- SnPd9Zr2 [P4/mmm, no. 123]: DFT (r2SCAN) Re ε_r at 633 nm wavelength 12, imaginary relative permittivity (2nk) at 633 nm 33
- Heusler YCu2In [Fm-3m]: DFT (r2SCAN) Re ε_r at 633 nm wavelength 3.6, imaginary relative permittivity (2nk) at 633 nm 17
- CrCo5Al4 [P4/mmm]: DFT (r2SCAN) Re ε_r at 633 nm wavelength 6.3, imaginary relative permittivity (2nk) at 633 nm 18
- In2YF4 [I4/mmm, no. 139]: DFT (r2SCAN) Re ε_r at 633 nm wavelength -5.4, imaginary relative permittivity (2nk) at 633 nm 1.5